Simulation summary

Compound	Space group	Method	Magnetic moment [μB/atom]
Rh2Si2Se	Pnma	r2SCAN+rVV10	0.00